DFT results

crystal; system; theory; remark; E_ads (vs. ½ Al2Cl6) [eV]
AlCl3 adsorbed on bare Si(111), with adatoms and rest atoms (2×2); coverage 0.65 per nm², intact; RPBE-D3//r2SCAN+rVV10; the same calculation in r2SCAN+rVV10 missed its lab check; -1.19